Computed values

Q: What does HSE give for PrYCu<sub>2</sub>O<sub>2</sub>S<sub>2</sub> (space group P4mm, No. 99) (remark: 4f levels left out)?
A: The calculated bandgap energy is 2.71 eV.